DFT results

gold(I) iodide (001) (P4_2/ncm)/gallium arsenide (110) (F-43m) heterointerface
functional: r2SCAN+rVV10 with HSE06 band edges
valence offset (film less substrate): -0.06 eV
conduction offset (film less substrate): 0.74 eV

silver hexafluorotantalate (001) (P4_2/mcm)/xenon (100) (Fm-3m) heterointerface
functional: r2SCAN+rVV10 with HSE06 band edges
valence offset (film less substrate): 0.89 eV
conduction offset (film less substrate): -0.89 eV

I-42d AgInTe2(001) on P-4m2 CdZnTe2(001) [zincblende (100)], fit 4
functional: r2SCAN+rVV10 with HSE06 band edges
remark: not checked against measurements
valence offset (film less substrate): 0.25 eV
conduction offset (film less substrate): -0.48 eV

I-42d CdSnP2(100) on I-42d MgGeAs2(100), fit 2
functional: r2SCAN+rVV10 with dielectric-dependent hybrid r2SCAN band edges
remark: not checked against measurements
valence offset (film less substrate): 0.02 eV
conduction offset (film less substrate): -0.38 eV

Sr2Sn (001) (Pnma)/Ba2TiSi2O8 (100) (P4bm) heterointerface
functional: r2SCAN+rVV10 with HSE06 band edges
valence offset (film less substrate): 4.84 eV
conduction offset (film less substrate): -0.49 eV

BaMg2Sb2 (0001) (P-3m1)/barium orthostannate (001) (I4/mmm) heterointerface
functional: r2SCAN+rVV10 with HSE06 band edges
valence offset (film less substrate): 3.09 eV
conduction offset (film less substrate): -0.17 eV

P42/nmc ZrO2(100) on F-43m BN(110)
functional: r2SCAN+rVV10 with HSE06 band edges
valence offset (film less substrate): -1.67 eV
conduction offset (film less substrate): -1.77 eV

Pnnm CaBr2(010) on Pm-3m RbCaF3(100)
functional: r2SCAN+rVV10 with HSE06 band edges
valence offset (film less substrate): 4.14 eV
conduction offset (film less substrate): 1.31 eV